Calculated properties

[PBEsol] CoNi2Al3 intermetallic (space group No. 123), +1% biaxial strain in the (001) plane: mean density of states in a window of roughly ±0.4 eV centred on E_F = 0.486 states/eV per atom, spin polarisation of the electronic states near the Fermi level = 6.13 %, largest local spin magnetic moment μ_spin = 0.390 μ_B, strain energy E_s = 1.479 meV/atom, avg. in-plane stress (+ = tension) = 2.282 GPa
[PET-OMat-S (machine-learned potential)] NbMo7N8 (space group P3m1): V/N = 10.2 A^3/atom